DFT results

Task: estimate the CCSD(T)//ωB97X-D3(BJ) result for the gas-phase dissociation SiF(NH2) → Si(NH2) + F (remark: not checked against measurements).
Answer: BDE(0 K) 6.33 eV

Q: What does LDA give for HfO2 (polar orthorhombic Pca2₁) doped with Al on 6.25% of the cation sublattice and charge-balanced by vacancies on 1.56% of O sites (one Hf30Al2O63 quasi-random supercell as a single-domain (001) film, equibiaxial strain of 0%, Voigt axes set with 1 on the long axis and 3 on the polarization vector counted from the fluorite structure) (remark: not checked against measurements)?
A: The C44 is 75 GPa, the C55 is 73 GPa and the C66 is 114 GPa.

Q: What does HSE06 give for an O–H defect pair (O(i)–H(i)) in alpha-Al2O3 (space group R-3c, rhombohedral) (most favourable atomic arrangement for each defect charge) (remark: not checked against measurements)?
A: The Ω_rel for q = -1 with EF at the valence-band maximum is 12.6 Å^3, the relaxation volume in charge state -1 with the Fermi level at the conduction band minimum is 4.4 Å^3, the change in formation energy per unit tensile biaxial strain in the (001) plane for charge state -1 with the Fermi level at the valence band maximum is -345 meV/%, the rate of change of the formation energy with uniaxial-stress tensile strain along [100], q = -1, Fermi energy at the valence band edge, lowest value over orientations is -213 meV/% and the maximum strain derivative of the defect formation energy over orientations, uniaxial tension along [100], charge state -1, Fermi level at the VBM is -75 meV/%.

Q: What does HSE06+D3(BJ)//r2SCAN+rVV10 give for a single W adatom on Ge(100)-(2×1), with one H on each dimer atom (including any reaction with the surface) (remark: the same calculation in r2SCAN+rVV10 missed its lab check; it reacts with the surface, and a lower structure may well be missing)?
A: The energy released on adsorbing a free atom from vacuum (positive if exothermic) is 4.12 eV.

Task: estimate the HSE06 on r2SCAN geometries result for a Ga atom (bonded to 4 O; 2.75 Å from the defect) at an O vacancy holding two H (charge 0; as two H on metals; the missing O was bonded to 1 In, 1 Ga and 1 Zn; nearest metals Ga at 1.9 Å, Zn at 2.3 Å, In at 2.5 Å, Ga at 2.8 Å and Ga at 3.1 Å) in amorphous-phase InGaZnO4 (remark: such values missed their lab check; a learned potential made the glass; includes a lasting rearrangement of the glass).
Answer: ⁷¹Ga quadrupolar coupling constant C_Q -18.0 MHz

Q: What does ωB97M-V//ωB97X-D3(BJ) give for the protolytic elimination of HCl from MoO2Cl2 + HI to form MoO2ClI in the gas phase (remark: this method missed its lab check on activation energies)?
A: The ΔH‡(298 K) relative to separated reactants on the singlet surface is 63.1 kJ/mol.

Q: What does rev-vdW-DF2 give for the band of the antisymmetric Ge-Si stretch of Si bonded to two Cl and two Ge (one mode per cell) at the reacting site after the step SiCl2(g) → SiCl2* (at the two atoms of one dimer (bare Ge and bare Ge)) on Si(001)-2×1 with adsorbed H on all spectator sites (2.4 nm² supercell) (remark: not checked against measurements; the product may have lower forms)?
A: The surface-normal component of the infrared intensity per cell is 0.0 km/mol.

Task: estimate the CCSD(T)//ωB97X-D3(BJ) result for the gas-phase dissociative electron attachment e⁻ + CH2Ph → C7H6⁻ (SMILES [CH]c1ccccc1) + H (parent molecule: benzyl radical) (remark: not checked against measurements).
Answer: thermodynamic threshold energy at 0 K 3.52 eV

Q: What does LAK on r2SCAN geometries give for a Ga atom (neighbours O at 1.87, 1.87, 1.89 and 1.92 Å; nearest metal Ga at 2.90 Å; 3.04 Å from the defect) at an O vacancy holding one H (charge 0; as H on metal; the missing O was bonded to 3 Ga; nearest metals Ga at 1.9 Å, Ga at 2.0 Å, Ga at 3.0 Å, Ga at 3.0 Å and Ga at 3.0 Å) in amorphous-phase Ga2O3 (remark: not checked against measurements; a learned potential made the glass; the isotropic part lacks core polarization; this form is never the stable one in HSE06)?
A: The ⁶⁹Ga isotropic HFC constant is 27.0 MHz, the smallest-magnitude ⁶⁹Ga A-tensor principal value is 24.9 MHz, the principal value of A(⁶⁹Ga) with the second-largest magnitude is 26.5 MHz and the ⁶⁹Ga hyperfine coupling Azz (largest-magnitude principal value) is 29.7 MHz.

Q: What does LAK + defect scattering theory give for an interstitial N atom (N(i)) in Al3Cu2 (space group P-3m1, trigonal) (remark: not checked against measurements)?
A: The orientationally averaged specific residual resistivity (dilute limit) is 25.2 μΩ cm per at.%.

Q: What does r2SCAN give for F_i in a-In-Ga-Zn-O (In:Ga:Zn = 2:2:1) (EF − E_CBM = 0, Δμ = 0 with respect to ½F2) (remark: a learned potential made the glass; not checked against measurements)?
A: The formation energy spread (1σ) over sites at charge -1 is 0.34 eV.

Q: What does rev-vdW-DF2 give for chain-C6 adsorbed on Si-terminated tetragonal MoSi2(112) (chain-C6: a chain of bare carbon atoms)?
A: The nearest surface Si distance from adsorbate C is 1.83 angstrom, the nearest surface Mo distance from adsorbate C is 2.22 angstrom and the maximum C–C bond distance in the adsorbate is 1.47 angstrom.

Task: estimate the one-shot HSE06 on r2SCAN+rVV10 orbitals and geometries result for a slab model of the tetragonal ZrO2 (101) surface (P42/nmc, free-standing, 6 cation layers) (indexed on a 3.6 × 3.6 × 5.2 Å cell, bare, doped with 1 Ti for Zr per 45 Å² cell, dopants in the second cation layer) (remark: not checked against measurements; the k-mesh can miss a band edge).
Answer: ionization potential (IP) at the face nearest the dopants 7.86 eV, ionisation energy of the far face 7.85 eV, electron affinity of the surface near the dopants 2.66 eV, EA (far face) 2.65 eV and theoretical bandgap energy (counting any surface states) 5.20 eV

Task: estimate the LDA on r2SCAN+rVV10 geometries result for a freestanding Hf0.5Zr0.5O2 membrane with (011) faces and 8 cation layers, derived from the polar oIII polymorph (Pca2_1) (polar axis c, Hf and Zr in alternate planes, at -1.5% biaxial strain, with 1 × (OH⁻ added on the positive face and H⁺ added on the negative face) per 36 Å² cell) (remark: not checked against measurements).
Answer: surface energy γ (mean of both faces, relative to the equally strained crystal and free H2O at 0 K) 1.23 J m⁻², energy relative to the bulk monoclinic (P21/c) phase without strain and free H2O at 0 K 390.4 meV per cation and E_rel of the parent bulk at equal strain (ref. unstrained bulk m-phase, P21/c) 40.3 meV per cation

Q: What does PBEsol ΔSCF on r2SCAN+rVV10 geometries give for a C atom (in C2H4O; bonded to 3 H and C) of reacted MeCHO (turned into C2H6NO (with NH2 from the slab, on Si)) on amorphous Si2N2O with 1.7 NH2, 3.4 OH and 3.4 NH per nm² (coverage 0.85 per nm²) (remark: not checked against measurements; one small patch, and a learned potential made the glass; the surface is metastable, as it has a lower form; other products may be lower)?
A: The core-level C 1s binding-energy shift (relative to C bonded to 3 H and C in gaseous MeCHO) is -1.36 eV.

Q: What does PBE0-D3(BJ)//ωB97X-D3(BJ) give for the gas-phase dissociative ionization e⁻ + HfCl3(NHMe) → HfCl3 + NHMe⁺ (rearranged) + 2 e⁻ (remark: not checked against measurements)?
A: The thermodynamic threshold energy at 0 K is 10.40 eV.